α-quartz SiO₂(0001), bare and closed by Si–O–Si bridges, one impact of a neutral 25 eV Ne atom, incident along the normal, aimed at a point 0.1 Å from the highest Si atom, on a line that passes 1.57 Å from O at the top and 1.51 Å from O 0.1 Å below the top, slab at 0 K by r2SCAN molecular dynamics (remark: one trajectory, not a mean) → maximum depth d_max of Ne below the topmost host atom (negative above it) -0.40 Å, distance of closest approach between the projectile and any O atom 1.67 Å, distance of closest approach between the projectile and any Si atom 1.18 Å, maximum Si recoil energy in the slab 6.45 eV, maximum O recoil energy in the slab 5.94 eV